Computed values

r²SCAN molecular dynamics predicts that the recoil ejection of GeH from the surface of Si0.5Ge0.5(100)-(2×1), with one H on each dimer atom (kick along the outward normal to the group GeH as a whole, which has 3 Ge-Si bonds to the surface and whose Ge lies 1.49 Å below the highest atom, 1.22 nm² cell at 0 K) (remark: not checked against measurements) has an estimated outward translational kinetic energy of emitted GeH far from the surface, given a recoil of 9.832 eV of 0.33 eV and an estimated outward translational kinetic energy of emitted GeH far from the surface, given a recoil of 11.63 eV of 2.87 eV.